Q: What does r2SCAN+rVV10 give for the band of the symmetric N-C stretch of CH3 bonded to N (mixed with the rock of CH3 bonded to N; Si-N stretch of N bonded to two C and Si; the higher in wavenumber of 2 such; one mode per cell) at the reacting site after the step O-SiMe3* + SiH(NMe2)3 → O-SiH(NMe2)2* + SiMe3(NMe2) (earlier: SiMe3(NMe2) binds at O-H and loses NMe2 as HNMe2) on hydroxylated α-cristobalite SiO$_2$(101) (single silanols, 4.9 OH/nm²) (slab model with a cell area of 1.6 nm²) (remark: such values missed their lab check in r2SCAN+rVV10; the product may have lower forms)?
A: The harmonic wavenumber is 1019 cm-1 and the harmonic wavenumber with D in place of H is 856 cm-1.